DFT results

V_O with added S near the a-ZrO₂/a-Al₂O₃ interface (0.1 Å from interface 1 on the amorphous Al₂O₃ side) was studied in DFT-r2SCAN (remark: one site in one model; a metastable level in HSE06; the defect moves or rebonds away from this site; includes a wider rearrangement of the stack; an unsure charge correction; the same calculation in HSE06 missed its lab check), where its transition level above valence band of amorphous ZrO2 (+5/+4) equals 0.49 eV.
V_O near the a-ZrO₂/a-SiO₂ interface (distance to interface 2 = 3.0 Å, in a-ZrO₂, Zr coordination number 4) was studied in HISS (remark: one site in one model; one charge is only metastable; the glass itself may hold the carrier; a lower structure may be missing; the same calculation in HSE06 missed its lab check), where its transition level above valence band of amorphous ZrO2 (+2/+1) equals 5.90 eV.